Calculated properties

When a free-standing (101) film of 5 cation layers cut from tetragonal (P42/nmc) HfO2 (indexed on a 3.6 × 3.6 × 5.2 Å cell, 1×2 cell, bare) is calculated with r2SCAN+rVV10 (remark: not checked against measurements; it may have no barrier to the lower form; only metastable), the surface stress along the 7.13 Å cell edge (tensile positive) is 3.43 N/m, the surface stress ⊥ 7.13 Å cell edge (+ tensile, − compressive) is 4.88 N/m and the absolute in-plane shear surface stress parallel to the 7.13 Å cell edge is 0.02 N/m.